Calculated properties

anhydrite (CaSO$_{4}$), (001) slab, 10.5-Å-thick slab by DFT-LDA (remark: doubtful: it includes the strain energy of another functional's geometry) => surface energy 0.5 J/m2
CoNiSi$_{2}$ (010) surface (space group Pmn2$_{1}$, No. 31), 5.2-Å-thick slab by GGA-PBE => surface energy 2.5 J/m2
alpha-CuInSe$_{2}$ (110) surface, 8.2-Å-thick slab by PET-MAD-S 1.6 (machine-learned potential) => surface energy 0.4 J/m2
TiO2 (space group Pnma), (010) surface, 7.5 Å film by GGA-PBEsol (remark: doubtful: it includes the strain energy of another functional's geometry) => surface energy 0.4 J/m2; vs experiment: TiO2 (rutile, P42/mnm): mean surface energy 2.2 J/m² (anhydrous surface)
HgZn3S4 (space group Cm), (010) surface, 9.6 Å film by SevenNet-0 (machine-learned potential) => surface energy 0.3 J/m2
monoclinic Ga$_{2}$O$_{3}$ (110) surface, 9.0-Å-thick slab by GGA-PBE (remark: doubtful: the cells may differ in a second way, such as a distortion that only some of them made, so their differences needn't come from the stated change) => surface energy 1.3 J/m2
Ga$_{3}$AlN$_{4}$ (010) surface (space group Cm, No. 8), 6.3-Å-thick slab by r2SCAN meta-GGA (remark: doubtful: it includes the strain energy of another functional's geometry) => surface energy 2.1 J/m2
SrGa$_{2}$Al$_{2}$ (010) surface (space group Imm2, No. 44), 6.7-Å-thick slab by GGA-PBEsol => surface energy 0.9 J/m2
NaLuS$_{2}$ (11$\bar{2}$0) surface (space group R$\bar{3}$m, No. 166), 5.7-Å-thick slab by DFT-LDA => surface energy 1.2 J/m2
Sc$_{2}$SnO$_{5}$ (001) surface (space group Cmcm, No. 63), 10.4-Å-thick slab by GGA-PBEsol => surface energy 1.4 J/m2
2H-GaP (11$\bar{2}$0) surface, 5.7-Å-thick slab by RPBE+D3 (remark: doubtful: it includes the strain energy of another functional's geometry) => surface energy 0.9 J/m2; vs experiment: GaP (F-43m): surface energy 1.5 J/m² (single crystal, (110) face, indentation bend fracture)
InGaAsBi (11$\bar{2}$0) surface (space group R3m, No. 160), 11.0-Å-thick slab by r2SCAN meta-GGA => surface energy 0.5 J/m2
AgAuS (space group Cmcm), (100) surface, 6.7 Å film by PET-OMat-S+D3(BJ) (machine-learned potential) => surface energy 0.7 J/m2
B20 NiSi (space group P213), (001) surface, 6.7 Å film by r2SCAN meta-GGA => surface energy 1.0 J/m2
GaAlP2 (space group P3m1), (11-20) surface, 3.8 Å film by rSCAN (remark: doubtful: it includes the strain energy of another functional's geometry) => surface energy 0.7 J/m2
W$_{3}$Mo$_{2}$ (100) surface (space group C2/m, No. 12), 19.5-Å-thick slab by PET-OMat-S (machine-learned potential) => surface energy 3.4 J/m2
Y$_{2}$ScAlN$_{4}$ (11$\bar{2}$0) surface (space group R3m, No. 160), 4.9-Å-thick slab by GGA-PBE => surface energy 2.3 J/m2
SnO$_{2}$ (0001) surface (space group P3$_{1}$21, No. 152), 10.4-Å-thick slab by r2SCAN meta-GGA (remark: doubtful: it includes the strain energy of another functional's geometry) => surface energy 0.7 J/m2
PTaC$_{2}$ (11$\bar{2}$0) surface (space group R3m, No. 160), 6.1-Å-thick slab by GGA-PBE (remark: doubtful: it includes the strain energy of another functional's geometry) => surface energy 1.2 J/m2
TeSe (100) surface (space group C2, No. 5), 22.3-Å-thick slab by MS2 (remark: doubtful: it includes the strain energy of another functional's geometry) => surface energy 0.4 J/m2
ScYN$_{2}$ (110) surface (space group P4/mmm, No. 123), 7.1-Å-thick slab by GGA-PBE => surface energy 1.0 J/m2
TiNbO$_{4}$ (100) surface (space group Imm2, No. 44), 5.9-Å-thick slab by r2SCAN meta-GGA (remark: doubtful: it includes the strain energy of another functional's geometry) => surface energy 0.5 J/m2
Ni (111) surface, 16.0-Å-thick slab by GGA-PBE (remark: doubtful: it includes the strain energy of another functional's geometry) => surface energy 1.9 J/m2; vs experiment: Ni (Fm-3m): mean surface energy 2.28 J/m² (solid-vapor surface)
AuInSn (11$\bar{2}$0) surface (space group P3m1, No. 156), 7.5-Å-thick slab by GGA-PBE => surface energy 0.4 J/m2
GeSiO$_{4}$ (100) surface (space group Pmn2$_{1}$, No. 31), 8.3-Å-thick slab by PBE+D3(BJ) (remark: doubtful: it includes the strain energy of another functional's geometry) => surface energy 2.4 J/m2
In$_{4}$N$_{3}$Cl$_{3}$ (010) surface (space group Cm, No. 8), 7.6-Å-thick slab by PET-OMat-S (machine-learned potential) => surface energy 0.2 J/m2
CaMg$_{2}$ (10$\bar{1}$0) surface (space group P6$_{3}$/mmc, No. 194), 5.4-Å-thick slab by GGA-PBEsol => surface energy 0.7 J/m2
RuFe (110) surface (space group Pm$\bar{3}$m, No. 221), 8.4-Å-thick slab by GGA-PBE => surface energy 2.3 J/m2
GaAlN$_{2}$ (010) surface (space group Cm, No. 8), 7.9-Å-thick slab by MACE-MPA-0+D3(BJ) (machine-learned potential) => surface energy 2.3 J/m2
Sc$_{3}$CoC$_{4}$ (100) surface (space group Immm, No. 71), 8.5-Å-thick slab by CHGNet 0.3.0 (machine-learned potential) => surface energy 1.2 J/m2
Nb3TiO8 (space group Cmmm), (010) surface, 6.9 Å film by MACE-MPA-0 (machine-learned potential) => surface energy 0.5 J/m2
CoCu (space group Pmmn), (001) surface, 20.1 Å film by PET-OMat-S (machine-learned potential) => surface energy 1.8 J/m2